Computed values

When the gas-phase dissociation HfCp(NMe2)2⁺ → HfCp(NMe2) + NMe2⁺ is calculated with ωB97M-V//ωB97X-D3(BJ) (remark: not checked against measurements; spin-contaminated; a ground state's spin is unsure; the ion is taken intact, though it has a lower isomer), the fragmentation energy at 0 K is 7.48 eV. When the etch step (*O)Si(OH)3 + H2O(g) → *OH + Si(OH)4(g) (H2O breaking the last Si-O back bond; once the site has reacted with 2 H2O) on a-SiO2 with 4.1 surface OH sites per nm² (Si site with initial Si-O bond lengths of 1.61, 1.61, 1.63 and 1.65 Å, cleavage of the 1.63 Å bond, 1.45 nm² surface cell) is calculated with r2SCAN+rVV10 (remark: this method missed its lab check on barriers; a better way to the gas may need less; one patch of a glass that a learned potential made; one site of one small amorphous model; the surface is metastable, as it has a lower form), the max(E_later − E_earlier) over all pairs of states on the reaction pathway, desorption included is 1.62 eV. When an unsaturated bond on a Si atom bonded to three N atoms, close to the interface of Si3N4 on the polar faces of Al0.25Ga0.75N (1.0 Å into the amorphous Si3N4 from interface 2, the N face, (000-1), of Al0.25Ga0.75N against Si3N4, total charge 0, reaction: Si• + HF → Si-F + H) is calculated with r2SCAN+rVV10 (remark: one path at one site in one model; the released atom ends up bonded, not free; a doubtful saddle; no saddle lies above both ends; not checked against measurements), the E_TS relative to neutral DB + HF(g) is -0.74 eV. When B on Al's site in zinc-blende AlP (F-43m) (neutral, 1e20 defects/cm³) is calculated with HSE06 (partly with r2SCAN force constants) + T-matrix and Boltzmann transport (remark: the same calculation in r2SCAN missed its lab check), the lattice thermal conductivity κ_L at 300 K in the mass-only approximation for defect scattering is 90.8 W/m-K and the LTC at 300 K with the defect modelled solely by changes in interatomic force constants is 74.0 W/m-K. We ran r2SCAN on HSE06 geometries on N on O's site next to N on O's site in β-Ga2O3 (C2/m) (charge +1, spin 1/2, on the O site with 3 Ga at a mean 1.87 Å and the O site with 3 Ga at a mean 1.87 Å, about C2h symmetry, nucleus: Ga with 5 O at 1.90 to 2.08 Å and 1 N at 2.30 Å, 2.3 Å from the atom with the most spin, mean of 2 alike) (remark: this charge is never the stable one) and found that its e²qQ/h for ⁶⁹Ga is 18.2 MHz and its atomic spin population (Voronoi partitioning) is 0.028 electrons. We ran transition-state theory on rev-vdW-DF2//r2SCAN+rVV10 on RuO4 adsorbed on a full inhibitor layer of butanal (bound by butanal → C4H8O*; 0.9 per nm²) on amorphous Si3N4 with 4.3 NH2 and 4.3 NH per nm² (1.16 nm² cell) (remark: not checked against measurements; one patch of a glass that a learned potential made; the slab has a lower form; with estimated vibrations) and found that its activation energy of non-dissociative desorption at 250 °C (Arrhenius) is 0.50 eV, its base-10 logarithm of the rate constant for desorption of the intact molecule in s⁻¹ at 150 °C is 9.4, its base-10 logarithm of the rate constant for desorption of the intact molecule in s⁻¹ at 250 °C is 10.5 and its base-10 logarithm of the rate constant for desorption of the intact molecule in s⁻¹ at 350 °C is 11.3. We ran r2SCAN ΔSCF on r2SCAN+rVV10 geometries on an O atom (bonded to C; O-C 1.15 Å; one of 3 alike) of intact adsorbed W(CO)6 on bare, unpassivated (001) surface of the C54 polymorph of TiSi2 (surface coverage 0.64 nm⁻²) (remark: its lab check passed, but had no case like this; the thin slab distorts; the surface is metastable, as it has a lower form; at best metastable, as a reacted form is lower; a charge-transfer final state, so the main line may lie higher) and found that its binding energy of the O 1s photoemission line (zero at the Fermi level, calibrated using one measured line) is 532.46 eV. When the gas-phase formation of Hf(CH3)Cl3 and Al(CH3)2Cl from HfCl4 and Al(CH3)3 via ligand exchange is calculated with ωB97X-D3(BJ), the Hf–Cl bond distance (reacting bond, first reactant) is 2.31 Å, the BO_Mayer(Hf–Cl) of the reacting bond in reactant 1 is 1.17, the Hirshfeld charge of Hf in the first reactant is 0.66 e, the length of the reacting Al–C bond in the second reactant is 1.96 Å, the MBO of the reacting Al–C bond in reactant 2 is 1.05 and the aluminum partial charge in reactant 2 (Hirshfeld scheme) is 0.59 e. We ran HSE06 on r2SCAN geometries on an O atom (bonded to 1 In, 1 Ga and 1 Zn at 1.84 to 2.10 Å) in amorphous InGaZnO4 cooled from the melt at 270 K/ps (quenched, defect-free, sample ID 3) (remark: such values missed their lab check; a learned potential made the glass; the sign means little, as η is near 1) and found that its ¹⁷O C_Q is -4.30 MHz. When the band of the rock of AsH2 bonded to Si (one mode per cell) at the reacting site after the step AsH3(g) → AsH2* + H* (at the two atoms of one dimer (bare Si and bare Si)) on clean, 2×1-reconstructed (001) face of silicon (2.4 nm² supercell) is calculated with rev-vdW-DF2 (remark: the product may have lower forms), the harmonic vibrational wavenumber ν̃ is 611 cm-1. When L12 Rh3Ti is calculated with PBEsol + Boltzmann transport with electron-phonon scattering (remark: the same calculation in r2SCAN missed its lab check on Hall coefficients for a constant mean free path), the ordinary R_H at 295 K (low-field limit, negative if electron-like) is 2.53 ×10⁻¹⁰ m³/C and the phonon-limited Hall mobility μ_H at 295 K is 23 cm² V⁻¹ s⁻¹. When the aqueous equilibrium [CoCl3(H2O)3]⁻ ⇌ [CoCl3(OH)]²⁻ + 2 H2O + H⁺ is calculated with ωB97M-V/SMD//B3LYP-D4 with no outer waters and a literature proton hydration energy (remark: this method missed its lab check; the method's mean absolute error on like measurements is 4.1 log units), the acidity constant pK_a at 25 °C is 6.3 and the standard reaction free energy ΔG° at 25 °C is 35.7 kJ mol⁻¹. When Al occupying Ni sites at the coincidence-lattice interface of NiAl(110) against Ta-terminated TaN(0001) (WC structure) (one antisite atom per 1.51 nm², 13:20 coincidence of surface cells, 16.1° rotation, TaN strained by 1.5% and -0.6%) is calculated with r²SCAN (remark: not checked against measurements; an idealized interface, with no sites tried inside the TaN), the min E_seg vs. substitutional solute in bulk NiAl (E_seg < 0: segregation favored) is -0.95 eV. We ran transition-state theory on r2SCAN+rVV10 on MoO2Br2 adsorbed on a full inhibitor layer of acetic acid (bound by AcOH → C2H3O2* + ½ H2; 5.6 per nm²) on bare TiN(100) slab (surface cell area 1.78 nm², p = 10 Pa) (remark: not checked against measurements; the adsorbed precursor is ionized, so this holds only at about one per cell; with estimated vibrations) and found that its log10 of the fractional coverage of physisorbed or chemisorbed intact molecules in equilibrium with the gas at 400 °C, not counting reactions is -7.4. When a pair of neutral Ba atoms in vacuum (energetically most favorable electronic state identified) is calculated with scalar-relativistic r2SCAN, the energy of the HOMO with the atoms 2.4 Å apart is -2.62 eV, the energy of the HOMO with the atoms 2.6 Å apart is -2.55 eV, the energy of the HOMO with the atoms 2.8 Å apart is -2.55 eV, the energy of the HOMO with the atoms 3 Å apart is -2.59 eV and the energy of the HOMO with the atoms 3.25 Å apart is -2.58 eV. We ran optB88-vdW//rev-vdW-DF2 on Mo(CO)4 adsorbed on Si-terminated tetragonal MoSi2(112) (remark: the same calculation in rev-vdW-DF2 missed its lab check; some starts fell apart, so it may be short-lived) and found that its formation energy taking Mo(s), CH4(g), H2O(g) and H2(g) as the reference states is 5.68 eV. When an isolated Mn⁰–Os⁰ atom pair (lowest electronic state found, unrestricted calculation) is calculated with scalar-relativistic MP2 (remark: unlike r2SCAN's), the N_α − N_β at R = 1.4 Å is 1. We ran rev-vdW-DF2 on SiBr4 on clean Rh(111) (coverage 1.01 per nm², reacted: split into SiBr (on Rh) and 3 × Br (on Rh), 3 Br-Si bonds opened) (remark: the same calculation in r2SCAN+rVV10 missed its lab check; other products may be lower) and found that its reaction energy for chemisorption from the gas, with reaction at the surface (negative = exothermic) is -4.77 eV. We ran HSE06-D3//r2SCAN+rVV10 on SiI4 on an isolated monolayer of MoS2 (non-dissociative adsorption, θ = 0.72 nm⁻²) (remark: not checked against measurements) and found that its adsorption energy, defined as E(adsorbate/surface) − E(surface) − E(free adsorbate) is -1.03 eV. When fluorinated monoclinic HfO2(001) carrying 7.6 μ-F per nm², after 7.6 HF per nm² have adsorbed (surface unit cell of 1.05 nm²) is calculated with r2SCAN+rVV10 (remark: a rebuilt layer, which a real surface needn't reach; the starting surface has a lower form), the number of cleaved back bonds in the supercell is 4. When a nitrogen–boron divacancy in BN (F-43m, cubic) (spin-1/2 center with charge +1, near-Cs symmetry) is calculated with DD-PBE0 on HSE06 geometries, the net unpaired spin on all boron atoms combined is -0.02 electrons and the net unpaired spin on all nitrogen atoms combined is 1.02 electrons. We ran HSE06 (relaxed in HSE06) on interstitial O in amorphous In-Ga-Zn oxide (In:Ga:Zn = 5:1:3) (at a site where it rests at charge 0 as a peroxide ion, with O bonded to Zn at 2.02 Å, Zn at 2.03 Å, In at 2.40 Å, and O bonded to In at 2.13 Å, In at 2.14 Å, Fermi level at the conduction band minimum, against ½O2) (remark: a learned potential made the glass; not checked against measurements, and a related check on crystals missed; one site in one model; includes a lasting rearrangement of the glass) and found that its defect formation energy E^f[X^q] for q = -1 is 0.53 eV. We ran scalar-relativistic LDA on an isolated Ne⁰–Mg⁰ atom pair (energies in the center-of-mass system, collision at zero impact parameter, lowest state found) (remark: not checked against measurements) and found that its distance of closest approach at 1000 eV is 0.3258 Å and its distance of closest approach at 3000 eV is 0.1942 Å. When Th at the coincidence interface of Ir(111) with Si-terminated 3C-SiC(111) (one solute atom per 0.77 nm², matched at 4:3 surface cells, rotated by 30°, SiC strained by 1.9% and 1.9%) is calculated with r²SCAN (remark: this method missed its lab check; an idealized interface, with no sites tried inside the SiC; the conductor would break within itself first; includes a transfer of charge that parted faces wouldn't have), the ΔW_sep per solute atom (Rice-Wang), solute on the SiC fracture surface, negative for embrittlement is 0.45 eV and the solute-induced change in the work of separation per unit area, with the solute left on the SiC fracture surface is 0.09 J/m².